Calculated properties

| Crystal | Space group | Case | Theory | Remark | Result |
|---|---|---|---|---|---|
| gaseous Si(SiMe3)Cl2 | - | name: dichloro(trimethylsilyl)silicon | B2GP-PLYP-D3(BJ)//ωB97X-D3(BJ) | not checked against measurements | vertical ionization energy 7.64 eV; vertical electron affinity 1.30 eV; adiabatic electron affinity 2.10 eV; anion vertical detachment energy 2.69 eV |
| amorphous phase of In-Ga-Zn-O with 2:1:1 cation stoichiometry | - | Ga atom (with a share of the trapped electrons; neighbours O at 1.91, 1.94 and 2.02 Å; nearest metal Zn at 2.48 Å; 1.62 Å from the defect) at an O vacancy (charge 0; the missing O was bonded to 1 Ga and 2 Zn; nearest metals Ga at 1.6 Å, Zn at 1.6 Å, Zn at 2.8 Å, Zn at 3.0 Å and Zn at 3.3 Å) | HSE06 on r²SCAN geometries | such values missed their lab check; a learned potential made the glass | quadrupole coupling C_Q of ⁷¹Ga -26.5 MHz; field-gradient asymmetry η 0.84 |
| amorphous phase of In-Ga-Zn-O with 2:2:1 cation stoichiometry | - | O atom (bonded to 3 In and 1 Zn; to 3 In without the defect; 3.26 Å from the defect) at interstitial H (charge +1; as a hydroxyl; nearest metals In at 2.4 Å, In at 2.6 Å, Ga at 2.7 Å, In at 3.1 Å and In at 3.3 Å) | HSE06 on r²SCAN geometries | such values missed their lab check; a learned potential made the glass; includes a lasting rearrangement of the glass | quadrupole coupling C_Q of ¹⁷O -2.60 MHz |
| amorphous InGaZnO4 quenched at 270 K/ps | - | O atom (bonded to 2 In and 2 Zn; 2.40 Å from the defect) at interstitial H (charge -1; as H on metal; nearest metals Ga at 1.8 Å, Zn at 1.8 Å, Zn at 2.0 Å, Ga at 2.7 Å and In at 3.5 Å) | LAK on r²SCAN geometries | such values missed their lab check; a learned potential made the glass; usually not the lowest form at this charge | quadrupole coupling C_Q of ¹⁷O 1.64 MHz |
| Si-terminated C54 TiSi2(010) with one adsorbed N atom per cell | - | cut with its top layer 0.72 Å above the next (Ti) layer, 163 Å² surface cell, with a the shortest axis and c the longest | PBEsol + Boltzmann transport | the same calculation in r2SCAN missed its lab check on pure metals; the bare face reconstructs in this cell | diffuseness 1 - p of electron scattering (share of drift momentum lost, 0 if specular) 0.650; added resistivity times thickness per surface of a thick film (averaged over current directions) 12.60 μΩ cm nm; added resistivity times thickness per surface of a thick film (current along [100]) 11.04 μΩ cm nm; added resistivity times thickness per surface of a thick film (current along [001]) 14.23 μΩ cm nm; diffuse-scattering cross-section per defect 37.2 Å²; rise in resistivity times thickness over the clean surface's, scaled to one defect per nm² 7.21 μΩ cm nm |
| 4-layer stack of H-MoTe2 in AbA CaC AcA CaC stacking | - | atomic planes listed from the bottom, A/B/C for anions and a/b/c for cations | HSE06 on r²SCAN+rVV10 geometries | not checked against measurements | share of the conduction band minimum on layer 1 from the bottom 7 %; share of the conduction band minimum on layer 2 from the bottom 33 %; share of the conduction band minimum on layer 3 from the bottom 42 %; share of the conduction band minimum on layer 4 from the bottom 18 % |
| α-Al2O3 | R-3c | Re on Al's site, with the pure elements as reservoirs | HSE06 hybrid DFT | a hybrid suits this metal reservoir poorly; not checked against measurements | formation energy with Fermi level at valence band top (charge 0) 7.67 eV; formation energy with Fermi level at valence band top (charge -1) 13.72 eV; formation energy with Fermi level at valence band top (charge -2) 20.84 eV |
| α-AlF3(01-12) carrying one AlF3 adspecies | - | ligand transfer F* + GaCl3 → Cl* + GaFCl2, which hands Cl to the added Al atom (originally bonded to 5 F), surface area of 1.92 nm² per cell | r²SCAN+rVV10 | - | zero-point correction to the activation barrier (from the adsorbed state) -0.03 eV; zero-point correction to the transition-state energy (relative to the separated reactants) 0.01 eV; zero-point correction to the adsorption energy before reaction 0.04 eV; zero-point correction to the reaction energy (from the separated reactants to the separated products) -0.01 eV |
| an isolated pair of neutral Cr and Sr atoms | - | lowest electronic state found, relative to the separate atoms | scalar-relativistic MP2 | not checked against measurements | interaction energy (0.35 Å apart) 4249.0 eV; interaction energy (0.4 Å apart) 2913.7 eV; interaction energy (0.45 Å apart) 2077.0 eV; interaction energy (0.5 Å apart) 1527.7 eV; interaction energy (0.6 Å apart) 870.3 eV; interaction energy (0.7 Å apart) 518.1 eV |
| diamond cubic silicon | - | (H_{i}–Ge_{Si}) defect complex, charge 0, spin 1/2, about C3v symmetry, nucleus: Si with 4 Si at 2.34 to 2.36 Å, 5.66 Å from the atom with the most spin, mean of 3 alike | HSE06 hybrid DFT | this charge is never the stable one; probably depends on the cell's size | net spin on the atom (in its Voronoi cell) 0.013 electrons; net s spin on the atom (in its PAW sphere) 0.003 electrons; net p spin on the atom (in its PAW sphere) 0.003 electrons |
| isolated neutral P–Br atom pair | - | lowest-energy state found, zero impact parameter, as a function of c.m. collision energy | scalar-relativistic ωB97M-V | not checked against measurements | distance of closest approach (at 1000 eV) 0.511 Å; distance of closest approach (at 3000 eV) 0.3357 Å |
| CNH adsorbed on N/Ti-terminated TiN(100) | - | - | RPBE//rev-vdW-DF2 | the same calculation in rev-vdW-DF2 missed its lab check | formation energy (against CH4(g), NH3(g) and H2(g)) 3.47 eV |